First-principles data

DFT-r2SCAN predicts that Ca₂LaNi₂Pt₇ intermetallic (space group R-3m, No. 166) has a largest on-site spin moment (sphere-integrated) of 0.54 μB.